r2SCAN meta-GGA gives In5GaAs2Sb4 (space group No. 8) (ε_biax = +1% in the (010) plane, all other strains zero) an avg. NN distance r_NN of 2.694 Å, a distance from arsenic to the closest atom in its first coordination shell of 2.513 Å and a maximum first-shell As–neighbour separation r_max of 2.724 Å.

DFT (PBEsol) gives ZrNi4Sb (space group No. 216) (ε_biax = +2.4% in the (001) plane, all other strains zero) an avg. NN distance r_NN of 2.576 Å, a distance from antimony to the closest atom in its first coordination shell of 2.848 Å and a maximum first-shell Sb–neighbour separation r_max of 3.013 Å.

r2SCAN meta-GGA gives Nb2SiC (space group P63/mmc) (+2% biaxial strain in the (0001) plane, other dimensions held) an avg. NN distance r_NN of 2.352 Å, a distance from silicon to the closest atom in its first coordination shell of 2.684 Å and a maximum first-shell Si–neighbour separation r_max of 2.684 Å.

r2SCAN meta-GGA gives V11Co (space group No. 71) (+2.4% [001] uniaxial strain, lateral dimensions fixed) an avg. NN distance r_NN of 2.556 Å, a distance from vanadium to the closest atom in its first coordination shell of 2.551 Å and a maximum first-shell V–neighbour separation r_max of 2.608 Å.

r2SCAN+D3(BJ) predicts that SO3 (space group No. 14) (sheared by +4.5% between the [001] and [010] axes) has an avg. NN distance r_NN of 1.458 Å, a distance from oxygen to the closest atom in its first coordination shell of 1.401 Å and a maximum first-shell O–neighbour separation r_max of 1.630 Å.

DFT (PBEsol) gives CdSn3S3Te (space group No. 160) (with the lattice vectors of CdZn3S3Te) an avg. NN distance r_NN of 2.558 Å and an avg. NN distance at the Sn site (4 neighbors) of 2.701 Å.

rev-vdW-DF2 predicts that H2FeO2 (space group C2/m) (on the lattice of H2MnO2) has an avg. NN distance r_NN of 1.212 Å and an avg. NN distance at the Fe site (6 neighbors) of 2.156 Å.

DFT (PBEsol) predicts that Mn2Fe5Pt3 (space group No. 10) (with the lattice vectors of Mn2Fe5Ni3) (remark: doubtful) has an avg. NN distance r_NN of 2.370 Å and an avg. NN distance at the Pt site (12 neighbors) of 2.500 Å.

DFT (PBEsol) predicts that TiRu (space group No. 221) (with the lattice vectors of TiCo) has an avg. NN distance r_NN of 2.545 Å and an avg. NN distance at the Ru site (8 neighbors) of 2.545 Å.

r2SCAN meta-GGA predicts that In3Ga2P3Sb2 (space group Imm2) (on the lattice of In3Ga2As3Sb2) has an avg. NN distance r_NN of 2.612 Å and an avg. NN distance at the P site (4 neighbors) of 2.569 Å.

DFT (PBEsol) predicts that MnPd11 (space group No. 71) (ε_biax = +1.6% in the (001) plane, all other strains zero) (remark: not the ground state) has an avg. NN distance r_NN of 2.729 Å, a distance from palladium to the closest atom in its first coordination shell of 2.718 Å and a maximum first-shell Pd–neighbour separation r_max of 2.808 Å.

r2SCAN meta-GGA predicts that Cs2RuI6 (space group No. 225) (with the lattice vectors of Rb2RuI6) has an avg. NN distance r_NN of 2.997 Å and an avg. NN distance at the Cs site (12 neighbors) of 4.003 Å.

r2SCAN meta-GGA gives fcc Pt (-3.6% [001] uniaxial strain, lateral dimensions fixed) an avg. NN distance r_NN of 2.739 Å, a distance from platinum to the closest atom in its first coordination shell of 2.739 Å and a maximum first-shell Pt–neighbour separation r_max of 2.789 Å.

HSE06 hybrid DFT predicts that cubic perovskite SrTiO3 (sheared by +3% between the [001] and [110] axes) has an avg. NN distance r_NN of 2.105 Å, a distance from strontium to the closest atom in its first coordination shell of 2.727 Å and a maximum first-shell Sr–neighbour separation r_max of 2.786 Å.

r2SCAN meta-GGA predicts that Pb2TiBiSe6 (space group No. 148) (ε_biax = -3% in the (0001) plane, all other strains zero) has an avg. NN distance r_NN of 2.647 Å, a distance from titanium to the closest atom in its first coordination shell of 2.533 Å and a maximum first-shell Ti–neighbour separation r_max of 2.533 Å.

r2SCAN+rVV10 predicts that Nb2Ti3S2Se8 (space group P3m1) (on the lattice of Nb2Sn3S2Se8) has an avg. NN distance r_NN of 2.579 Å and an avg. NN distance at the Ti site (6 neighbors) of 2.570 Å.

r2SCAN meta-GGA predicts that NiGe2 (space group Cmce) (+0.75% shear strain between [100] and [010]) has an avg. NN distance r_NN of 2.480 Å, a distance from germanium to the closest atom in its first coordination shell of 2.476 Å and a maximum first-shell Ge–neighbour separation r_max of 3.062 Å.

DFT (PBEsol) gives InAs4Al2N7 (space group No. 160) (with the lattice vectors of InGa4Al2N7) an avg. NN distance r_NN of 1.881 Å and an avg. NN distance at the As site (4 neighbors) of 2.032 Å.

r2SCAN meta-GGA predicts that Pd8Sn2Bi (space group C2/m) (+1.6% uniaxial strain along [100], other dimensions held) has an avg. NN distance r_NN of 2.695 Å, a distance from tin to the closest atom in its first coordination shell of 2.670 Å and a maximum first-shell Sn–neighbour separation r_max of 2.773 Å.

DFT (PBEsol) predicts that SmAgPb (space group No. 186) (sheared by +2.25% between the [1-100] and [0001] axes) has an avg. NN distance r_NN of 2.969 Å, a distance from lead to the closest atom in its first coordination shell of 2.849 Å and a maximum first-shell Pb–neighbour separation r_max of 3.512 Å.

DFT (PBEsol) predicts that ReRu2Sb (space group No. 225) (with the lattice vectors of MnRu2Sb) has an avg. NN distance r_NN of 2.668 Å and an avg. NN distance at the Re site (8 neighbors) of 2.668 Å.

r2SCAN meta-GGA gives HfIrAg (space group Cmcm) (on the lattice of HfIrCu) an avg. NN distance r_NN of 2.601 Å and an avg. NN distance at the Ag site (12 neighbors) of 2.832 Å.

r2SCAN meta-GGA predicts that ordered Ge0.5Si3.5C (space group No. 44) (sheared by +2.25% between the [010] and [001] axes) has an avg. NN distance r_NN of 2.080 Å, a distance from germanium to the closest atom in its first coordination shell of 2.307 Å and a maximum first-shell Ge–neighbour separation r_max of 2.330 Å.

DFT (PBEsol) gives Pt2NiAgCo8 (space group No. 10) (+2% [010] uniaxial strain, lateral dimensions fixed) an avg. NN distance r_NN of 2.461 Å, a distance from silver to the closest atom in its first coordination shell of 2.576 Å and a maximum first-shell Ag–neighbour separation r_max of 2.731 Å.